According to r2SCAN, rhombohedral RbBe2(BO3)F2 (rubidium beryllium fluoroborate) in No. 155 has a number of 4p electrons per rubidium atom in filled states of 6.0, an occupied Rb 4p band centre relative to the VBM of -7.27 eV, a number of 2p electrons per boron atom in filled states of 1.1, an occupied B 2p band centre relative to the VBM of -3.98 eV, a number of 2p electrons per oxygen atom in filled states of 5.0 and an occupied O 2p band centre relative to the VBM of -2.60 eV.
According to r2SCAN, cubic DyAs (dysprosium arsenide) in No. 225 has a number of 5d electrons per dysprosium atom in filled states of 2.0, a number of 4s electrons per arsenic atom in filled states of 1.5, an As 4s-band center vs. E_F (occupied states) of -10.37 eV, a number of 4p electrons per arsenic atom in filled states of 3.9 and an As 4p-band center vs. E_F (occupied states) of -2.29 eV.
At the r2SCAN+rVV10 level, hexagonal BaTe (barium telluride) in No. 194 shows a number of 5p electrons per barium atom in filled states of 6.0, an occupied Ba 5p band centre relative to the VBM of -12.77 eV, a number of 5s electrons per tellurium atom in filled states of 1.9, an occupied Te 5s band centre relative to the VBM of -9.38 eV, a number of 5p electrons per tellurium atom in filled states of 5.4 and an occupied Te 5p band centre relative to the VBM of -1.05 eV.
According to r2SCAN, orthorhombic Ba6Mg7F26 in No. 71 has a number of 5p electrons per barium atom in filled states of 5.9, an occupied Ba 5p band centre relative to the VBM of -8.52 eV, a number of 2p electrons per fluorine atom in filled states of 5.8 and an occupied F 2p band centre relative to the VBM of -1.38 eV.
At the r2SCAN level, hexagonal CaNi3PdB in No. 191 shows a number of 3d electrons per nickel atom in filled states of 8.9, a Ni 3d-band center vs. E_F (occupied states) of -1.84 eV, a number of 4d electrons per palladium atom in filled states of 9.5, a Pd 4d-band center vs. E_F (occupied states) of -2.79 eV, a number of 2p electrons per boron atom in filled states of 2.8 and a B 2p-band center vs. E_F (occupied states) of -4.27 eV.
According to r2SCAN+rVV10, monoclinic TiNbTe4 in No. 12 has a number of 3d electrons per titanium atom in filled states of 2.9, a Ti 3d-band center vs. E_F (occupied states) of -2.31 eV, a number of 4d electrons per niobium atom in filled states of 4.3, a Nb 4d-band center vs. E_F (occupied states) of -2.75 eV, a number of 5s electrons per tellurium atom in filled states of 1.8 and a Te 5s-band center vs. E_F (occupied states) of -11.41 eV.
At the r2SCAN level, orthorhombic HfNbSb in No. 59 shows a number of 5p electrons per antimony atom in filled states of 3.5 and a Sb 5p-band center vs. E_F (occupied states) of -4.28 eV.
At the r2SCAN level, tetragonal Ta4NiP in No. 124 shows a number of 5d electrons per tantalum atom in filled states of 4.1, a Ta 5d-band center vs. E_F (occupied states) of -2.47 eV, a number of 3d electrons per nickel atom in filled states of 8.7, a Ni 3d-band center vs. E_F (occupied states) of -2.95 eV, a number of 3p electrons per phosphorus atom in filled states of 3.5 and a P 3p-band center vs. E_F (occupied states) of -5.77 eV.